Computed values

Crystal  Space group  Case  expt.  Method  Remark  Formation energy [eV per atom]
tetragonal Fe₅Pt₄Mn  P4/mmm  -  -  HSE06  -  -0.4
trigonal Rb₂AgCoCl₆  P-3m1  -  -  PBEsol  -  -1.2
tetragonal Ti₃NP  I4/mcm  -  -  r2SCAN  -  -1.3
cubic LiBaCoH₆  F-43m  -  -  r2SCAN-L  -  -0.4
tetragonal Ca₄Hf₃RuO₁₂  P4/mmm  -  -  SevenNet-0 (machine-learned potential)  -  -2.9
TiCoNiAl  P4222  -  -  HSE06  doubtful: it includes the strain energy of another functional's geometry  -0.4
tetragonal U₂Pd₂Sn  P4/mbm  -  -  LDA  doubtful: it includes the strain energy of another functional's geometry  -0.1
monoclinic NaSnCl₃ (sodium trichlorostannate)  Pm  -  -  SOGGA  -  -1.3
monoclinic Bi₂Ga₂Te₃S₃  Pm  -  -  rVV10  -  -0.3
HfNb3Co8Ru4  Pm-3m  -  -  r2SCAN  doubtful  0.0
rhombohedral LaCuSO  R3m  -  -  RPA@r2SCAN  doubtful: it includes the strain energy of another functional's geometry  -2.0
orthorhombic Mg₂ZnHgTe₄  Aem2  -  -  PET-MAD-S 1.6 (machine-learned potential)  -  -0.7
orthorhombic LaCrC₂  Amm2  -  -  HSE06  doubtful: it includes the strain energy of another functional's geometry  0.0
tetragonal Ti₂SiPTe₂  P-4m2  -  -  r2SCAN+rVV10  -  -0.8
monoclinic Co₅Pd₂Ni₅  C2/m  -  -  PBEsol  -  0.0
tetragonal Pd₂AgCu₃  I4/mmm  ordering with I4/mmm symmetry, 56% of pairs unlike  -  r2SCAN+SOC  doubtful: it includes the strain energy of another functional's geometry  -0.1
rhombohedral LiMnC₂O₆  R-3  -  -  rMS-RPBEl  doubtful: it includes the strain energy of another functional's geometry  -1.5
Ca2Cu3AlSn4  P-4m2  -  -  r2SCAN  -  -0.3
orthorhombic Rb₂Ag₂HfO₄  C222  -  -  r2SCAN  -  -1.6
tetragonal Ba₂AuAg₃Ge₄  P-4m2  -  -  r2SCAN  -  -0.3
Sr2Mg2ZnAu3In4  Cm  -  -  PBEsol  -  -0.5
rhombohedral Ni₆In  R-3  -  -  r2SCAN  -  0.1
orthorhombic Mg₃YTe₄  Cmmm  -  -  LDA  doubtful: it includes the strain energy of another functional's geometry  -1.0
tetragonal Pd₇PbP₂  I4/mmm  -  -  PBEsol  -  -0.5
tetragonal BaMgPH  P4/nmm  -  -  r2SCAN  -  -1.0
tetragonal YLuCr₂O₈  I-4m2  ferromagnetic order  -  r2SCAN  -  -2.8
Bi2S3O10  C2/c  -  -  PBEsol+D3(BJ)  doubtful: it includes the strain energy of another functional's geometry  -1.4
monoclinic RhNiSi₃Ge  P2/m  -  -  PET-OMat-S (machine-learned potential)  -  -0.3
monoclinic Ag₂ZnGeSSe₃  Cm  -  -  HSE06  -  -0.4
Sr2SnIrO6  C2/m  -  -  r2SCAN+D3(BJ)  -  -2.2
monoclinic Ti₄Co₂AuIn₄  P2/m  -  -  PBEsol  -  -0.3
SiS2  I4/mcm  -  SiS2 (Ibam): formation enthalpy = -250.6 kJ/mol (298 K)  RPA@r2SCAN  -  -0.9